Simulation summary

RPBE on r2SCAN+rVV10 geometries gives 1T-PtSe₂ monolayer, free-standing, with adjacent upper-face and lower-face Se vacancies at minimum separation and one Ga atom (remark: not checked against measurements; leaving the opening costs more) an out-of-plane migration barrier through the layer from the landing site of 0.86 eV. DFT-PBEsol gives Ag diffusion along the coincidence interface of Cu(111) with Ti(0001) (matched at 4:3 surface cells, rotated by 30°, Ti strained by -0.6% and -0.6%) (remark: the same calculation in r2SCAN missed its lab check; an idealized interface; may depend on the cell's width) an activation energy in the easiest direction minus the bulk value of -0.46 eV and an activation energy of the triple product sδD_gb minus that of bulk diffusion (easiest direction) of -0.58 eV. r2SCAN+rVV10 gives the reaction AsH2C(CH3)3(g) + Cl* → AsHC(CH3)3* + HCl(g) (exchange with a surface group; the molecule's H atom bonds to the surface group's Cl atom, and the rest of the molecule stays on the surface) at a surface Ga atom on otherwise clean GaAs(001) surface in its c(4×4)α reconstruction (a neighbouring As bears H, the dimer is the middle one of its block, 1.28 nm² cell) (remark: not checked against measurements; the barrier may be largely the molecule's release from another site) a ΔE‡ (from the adsorbed state) of 1.72 eV and a transition-state energy relative to the separated reactants of 0.61 eV. LAK on r2SCAN geometries gives an O atom (bonded to 1 In and 2 Ga; 2.60 Å from the defect) at an O vacancy (charge 0; the missing O was bonded to 3 Ga; nearest metals Ga at 1.5 Å, Ga at 1.5 Å, Ga at 3.4 Å, Ga at 3.7 Å and Ga at 3.7 Å) in amorphous indium gallium oxide with an atomic In:Ga ratio of 1:5 (remark: such values missed their lab check; a learned potential made the glass; includes a lasting rearrangement of the glass) a ¹⁷O C_Q of 4.80 MHz. ωB97M-V//r2SCAN+rVV10 with a CCSD(T) cluster correction gives the etch step (*O)3Si(OH) + HF(g) + HF(g) → (*O)2SiF(OH) + *OH + HF(g) (HF breaking the Si-O back bond, with a second HF as the proton's relay) on a-SiO₂, surface OH number density = 4.1 per nm² (at a site where one Si atom starts bonded to O at 1.59, O at 1.61, O at 1.64, O at 1.65 Å, 1.45 nm² cell) (remark: r2SCAN+rVV10 missed its lab check on barriers; a higher saddle may lie on the way; one patch of a glass that a learned potential made; one site of one small amorphous model; the saddle covers only part of the step; the surface is metastable, as it has a lower form) a barrier height measured from the adsorbed state of 1.42 eV. ωB97M-V//ωB97X-D3(BJ) gives the gas-phase reaction MoH2Cp2 + SiH(OSiH3)3 → MoH(Si(OSiH3)3)Cp2 + H2 (second reactant: a molecular model of a hydride; surface modeled: silica) (remark: not checked against measurements) a reaction enthalpy ΔHr (298 K) of -52.4 kJ/mol, a reaction free energy ΔG at 100 °C and 1 bar of -23.9 kJ/mol, a reaction free energy ΔG at 200 °C and 1 bar of -16.9 kJ/mol, a reaction free energy ΔG at 300 °C and 1 bar of -10.3 kJ/mol and a reaction free energy ΔG at 400 °C and 1 bar of -3.9 kJ/mol. r2SCAN+rVV10 gives polar orthorhombic (Pca21) ZrO₂ with Ga on 12.5% of the cation sites and compensating vacancies on 3.12% of the O sites ((111) film at +2% biaxial strain, one quasi-random Zr28Ga4O62 cell, uniform polarization reversal with oxygen crossing the cation planes, through Pbcm) (remark: this method missed its lab check; the polar phase is strongly distorted; includes an atom's hop to another site; real films switch at far lower fields) an intrinsic coercive field from the maximum slope of the switching path, forward of 13.1 MV/cm and a backward-switching intrinsic Ec, from the steepest gradient of the energy–polarization path of 10.3 MV/cm. r2SCAN+rVV10 predicts that Co/Ir(111) (single adatom, 1.5% biaxial compression) (remark: this method missed its lab check on metal adatoms) has a ΔE_ads from the free atom (negative = exothermic) of -4.025 eV.